DFT results

1. amorphous In-Ga-Zn oxide (In:Ga:Zn = 10:1:1), In atom (bonded to 5 O; 3.85 Å from the defect) at an O vacancy holding two H (charge +2; as one H on metal and a hydroxyl; the missing O was bonded to 3 In and 1 Zn; nearest metals In at 1.9 Å, In at 2.3 Å, Zn at 2.6 Å, In at 2.8 Å and In at 3.4 Å): LAK on r2SCAN geometries (remark: such values missed their lab check, which had only other elements; a learned potential made the glass) nuclear quadrupole interaction constant C_Q(¹¹⁵In) 174 MHz
2. amorphous InZnO_x (In/Zn = 5/1), In atom (neighbours O at 2.10, 2.10, 2.15 and 2.19 Å; H at 1.87 Å; nearest metal Zn at 2.92 Å; 1.87 Å from the defect) at interstitial H (charge -1; as H on metal; nearest metals In at 1.9 Å, In at 2.0 Å, In at 2.2 Å, In at 3.2 Å and Zn at 3.3 Å): HSE06 on r2SCAN geometries (remark: such values missed their lab check, which had only other elements; a learned potential made the glass; usually not the lowest form at this charge; the sign means little, as η is near 1) nuclear quadrupole interaction constant C_Q(¹¹⁵In) 176 MHz, electric-field-gradient (EFG) asymmetry η 0.96
3. amorphous InGaZnO_x (In/Ga/Zn molar ratio 2/1/1), In atom (bonded to 5 O; 2.90 Å from the defect) at interstitial H (charge -1; as a hydroxyl; nearest metals Ga at 2.4 Å, In at 2.7 Å, In at 2.9 Å, Zn at 2.9 Å and In at 3.1 Å): LAK on r2SCAN geometries (remark: such values missed their lab check, which had only other elements; a learned potential made the glass; the structure isn't a minimum in HSE06; it may ionize in a larger cell; metals trap two of the electrons, and in HSE06 such forms are almost never as stable as charge +1; includes a lasting rearrangement of the glass; the sign means little, as η is near 1) nuclear quadrupole interaction constant C_Q(¹¹⁵In) -122 MHz
4. amorphous InGaZnO4 of low density (5.24 g/cm³), In atom (with a share of the trapped electrons; neighbours O at 2.08, 2.15 and 2.33 Å; nearest metal Zn at 2.64 Å; 1.46 Å from the defect) at an O vacancy holding one H (charge -1; as H on metal; the missing O was bonded to 1 In, 1 Ga and 1 Zn; nearest metals In at 1.5 Å, Ga at 1.7 Å, Zn at 1.9 Å, Zn at 3.4 Å and Zn at 3.4 Å): HSE06 on r2SCAN geometries (remark: such values missed their lab check, which had only other elements; a learned potential made the glass; metals trap two of the electrons, and in HSE06 such forms are almost never as stable as charge +1; the sign means little, as η is near 1) nuclear quadrupole interaction constant C_Q(¹¹⁵In) -395 MHz, electric-field-gradient (EFG) asymmetry η 0.99